DFT results

* zinc-blende CdS, ε_[110] = +1%, uniaxial: r²SCAN me* 0.15 m0 [experiment: unstrained CdS (wurtzite, zincblende): electron mass 0.21 m_e (300 K)]
* Ga7P4As3 (No. 160): PBE0-1/3 calculated min. direct gap 3.120 eV